Calculated properties

formula  space group  system  expt.  theory  remark  result
Hf₂GeSi₃  C2  -  -  PET-OMat-S (machine-learned potential)  -  cell volume per atom 16.7 Å^3/atom
HfTiSe2Te2  P2/m  -  -  PBE+D3(BJ)  -  cell parameter a 6.295 Å; unit cell dimension b 3.661 Å; c-axis lattice parameter 6.394 Å; ρ_calc 7.210 g/cm3; mean nearest-neighbour distance 2.655 Å; conventional unit-cell parameter β 91.64 °
In₂CS(11-20) surface  P3m1  film thickness 7.6 Å  -  DFT (PBE)  -  electron affinity χ 4.28 eV
Sn₃GeTe₄  R3m  neutral point defect V_Ge, 32 atoms per supercell, pure elements as reference  -  DFT (PBEsol)  -  defect formation energy 0.46 eV
In₂SeS  P3m1  2D form, 3L  -  PBE+D3(BJ)  doubtful  valence band maximum below the vacuum level 5.80 eV
SnZn2O3  Cm  -  -  hybrid DFT (HSE06)  -  calculated band gap 1.50 eV
Sn₄TeS₃Se₄  P3m1  -  -  HSE06@PBE  -  calculated Eg^dir 1.349 eV
GaAl2B2As5  Imm2  neutral As vacancy (next to 2 B and 2 Ga), 50-atom cell  -  DFT (PBEsol)  -  mean radial displacement of the defect's first coordination shell (positive outward) -0.108 Å; maximum host-atom displacement Δr_max 0.607 Å
In2Se5  -  sheet  -  DFT (PBEsol)  -  electron affinity χ 4.22 eV
Cd₅S₃Se₂  R3m  point defect Cl_S (site 1 of 3), with 16.7% chlorine  -  hybrid DFT (HSE06)  doubtful: the moment doesn't fit the electron count, so bands are partly filled on this k-mesh  calculated maximum bandgap in the neighbourhood of the Fermi energy 0.309 eV; calculated highest occupied to lowest unoccupied eigenvalue gap 0.000 eV; net spin magnetisation per cell 0.778 Bohr magnetons; maximum spin magnetic moment on a single atom 0.181 Bohr magnetons
zinc-blende GaSb  F-43m  -  formation enthalpy -41.84 kJ/mol, or -0.2168 eV/atom (298 K)  DFT (PBE)  -  enthalpy of formation -0.16 eV/atom
LiNaSe(110) surface  F-43m  film thickness 13.8 Å  -  DFT (PBEsol)  doubtful: the cells may differ in a second way, such as a distortion that only some of them made, so their differences needn't come from the stated change  valence band maximum below the vacuum level 4.45 eV
cubic MoLiCsO₄  -  point defect Co_Li, 1 of 4 replaced  -  r2SCAN+rVV10  -  substitution energy E_sub 4.23 eV
TiSiCSn  P3m1  -  -  SevenNet-l3i5 (machine-learned potential)  -  enthalpy of formation 0.58 eV/atom
SrSiO₃  Pm-3m  point defect Sb_Si, 1 of 8 replaced  -  r2SCAN+D4  doubtful: it includes the strain energy of another functional's geometry  substitution energy E_sub 5.72 eV
fcc Ir  Fm-3m  (001) surface, 9.6 Å film  work function 5.67 eV (fcc, single crystal, (001) face)  DFT (PBEsol)  -  work function Φ 5.69 eV
SnGe₂(100) surface  C2/m  6.3 Å thick hydrogen-passivated film  -  DFT (PBEsol)  -  surface energy γ relative to the bulk crystal and gas-phase H₂ 0.441 J m-2
Ag₂ScLi₂  C2/m  neutral point defect V_Sc, supercell size: 30 atoms  -  DFT (PBEsol)  -  mean radial displacement of the defect's first coordination shell (positive outward) -0.145 Å; maximum host-atom displacement Δr_max 0.507 Å
SnSi3  C2/m  -  -  MACE-MPA-0 (machine-learned potential)  -  enthalpy of formation 0.09 eV/atom
LiCuGa2S4  I-42m  neutral Ga vacancy, 32-atom cell, from the pure elements  -  PET-OMat-S (machine-learned potential)  -  defect formation energy 4.22 eV
BaCa5  C2/m  -  -  DFT (PBE)  -  ΘD (elastic) 175.3 K
MoWSe₄  C2/m  -  -  r2SCAN+rVV10  -  cell volume per atom 20.7 Å^3/atom
Sc3LaN  Pm-3m  -  -  DFT (PBE)  -  near-Fermi-level density of states (DOS, window half-width ≈ 0.4 eV) 1.102 states/eV per atom
WNbS₂Te₂  -  2D form  -  DFT (r2SCAN)  -  work function Φ 5.70 eV
In4As2PSb  P-42m  -  -  LAK  -  formation energy referenced to the P-43m phases of In₄P₃Sb and In₄As₃Sb 2.188 meV/atom
Ga₂AlTiO₆  R3  -  -  DFT (PBEsol)  -  enthalpy of formation -2.41 eV/atom
wurtzite GaAs(10-10) surface  P6₃mc  film thickness 10.4 Å  -  DFT (PBEsol)  -  mean nearest-neighbour distance 2.431 Å; film thickness (nucleus to nucleus) 8.647 Å; min. internuclear distance 2.377 Å
Cd₂I₃Cl  R-3m  2D form, 3L  -  r2SCAN+D3(BJ)  -  cleavage energy Ecl 0.18 J m-2
MoP₄  C2/c  -  -  DFT (LDA)  -  near-Fermi-level density of states (DOS, window half-width ≈ 0.2 eV) 0.096 states/eV per atom
Rb2AgSb  Cmcm  -  -  DFT (r2SCAN)  doubtful: it includes the strain energy of another functional's geometry  enthalpy of formation -0.49 eV/atom
K(110) surface  Im-3m  film thickness 14.9 Å  K (Im-3m): mean surface energy 0.12 J/m²  DFT (r2SCAN)  doubtful: it includes the strain energy of another functional's geometry  surface energy per unit area 0.12 J m-2
FeB-type TiSi  Pnma  (001) surface, 19.9 Å film  -  LDA (VWN)  doubtful: it includes the strain energy of another functional's geometry  surface energy per unit area 2.86 J m-2